Calculated properties

Li₂MnCl₄ (space group I4̄, No. 82) / GW (G₀W₀@HSE06) / calculated band gap: 7.31 eV
CrAu₃ (space group Pm3̄m, No. 221), +2% (001) biaxial strain, out-of-plane dimension fixed / r2SCAN / mean in-plane normal stress in the tension-positive convention: 5.120 GPa